Computed values

We ran PBE+D3(BJ) on a free-standing 2D crystal of ZrSeTe (two layers, turned 180°, Te over Zr) and found that its a-axis lattice constant is 3.753 Å, its avg. NN distance rNN is 2.762 Å, its thickness t measured between outermost atomic centres is 10.22 Å and its vertical separation of the two layer centers is 6.669 Å.